{"formula": "hexagonal CuSb", "sg": "P6_3/mmc", "xc": "r²SCAN", "calculated band gap [eV]": 0.00}
{"formula": "Ca4PbS5", "sg": "C2/m", "xc": "HSE", "calculated band gap [eV]": 3.27}
{"formula": "monoclinic CdIn2Br2Cl2", "sg": "C2/m", "xc": "HSE", "calculated band gap [eV]": 2.88}
{"formula": "tetragonal Ba3Mn2S6", "sg": "I4/mmm", "xc": "HSE", "calculated band gap [eV]": 0.00}
{"formula": "triclinic Sr13Pd2", "sg": "P-1", "xc": "r²SCAN", "calculated band gap [eV]": 0.00}
{"formula": "tetragonal Hg2UCl5", "sg": "I4/mmm", "xc": "HSE", "calculated band gap [eV]": 0.00}
{"formula": "tetragonal ScSnTe", "sg": "P4/nmm", "xc": "HSE", "calculated band gap [eV]": 0.00}
{"formula": "rhombohedral SrSiF", "sg": "R-3m", "xc": "HSE", "calculated band gap [eV]": 0.83}
{"formula": "trigonal Sr2CaBi2", "sg": "P-3m1", "xc": "HSE", "calculated band gap [eV]": 0.52}
{"formula": "trigonal (NH4)2MoF6", "sg": "P-3m1", "xc": "HSE", "calculated band gap [eV]": 2.13}
{"formula": "monoclinic C16H13NO3S2", "sg": "P2_1", "xc": "HSE", "calculated band gap [eV]": 3.36}
{"formula": "rhombohedral Pr6MoO12", "sg": "R-3", "xc": "HSE", "remark": "4f levels left out", "calculated band gap [eV]": 3.51}
{"formula": "FrAuTl2", "sg": "Cmcm", "xc": "HSE", "calculated band gap [eV]": 0.00}
{"formula": "trigonal U2O2Se", "sg": "P-3m1", "xc": "HSE", "calculated band gap [eV]": 0.22}
{"formula": "trigonal Hf2Ni12Si7", "sg": "P-3", "xc": "r²SCAN", "calculated band gap [eV]": 0.00}
{"formula": "monoclinic Li3Cd2IrO6", "sg": "C2/m", "xc": "HSE", "calculated band gap [eV]": 0.57}
{"formula": "tetragonal Rb2CuBr2Cl4", "sg": "I4/mmm", "xc": "r2SCAN+rVV10", "calculated band gap [eV]": 0.67}
{"formula": "rhombohedral magnesium orthotellurate (Mg3TeO6)", "sg": "R-3", "xc": "GW (G0W0 from r2SCAN)", "calculated band gap [eV]": 6.34}
{"formula": "tetragonal NaH4F5", "sg": "I4_1/a", "xc": "HSE", "calculated band gap [eV]": 9.90}
{"formula": "rhombohedral Cu3TaTe3Se", "sg": "R3m", "xc": "HSE", "calculated band gap [eV]": 1.69}
{"formula": "NaZnMoF6", "sg": "P-31c", "xc": "HSE", "calculated band gap [eV]": 4.23}
{"formula": "rhombohedral Ga3O3(AsO4)", "sg": "R3m", "xc": "HSE", "calculated band gap [eV]": 4.64}
{"formula": "C15H9ClO2", "sg": "P-1", "xc": "HSE", "calculated band gap [eV]": 3.20}
{"formula": "trigonal CsV2WO8", "sg": "P-3m1", "xc": "HSE", "calculated band gap [eV]": 0.00}